First-principles data

Cu [Fm-3m], cleavage through a sheet of Ru on Cu sites in the (111) plane, 4.52 Ru per nm² or 1 per 4 primitive cells of the plane, neutral cell, cut between atomic planes 2.06 Å apart | RPBE on rescaled r²SCAN geometries (remark: the same calculation in r2SCAN missed its lab check) | E$_{seg}$ per Ru atom (bulk → relaxed cleavage surface, negative values weaken cohesion) 0.42 eV | relative change in relaxed W$_{sep}$ vs. the pure crystal 12.8 %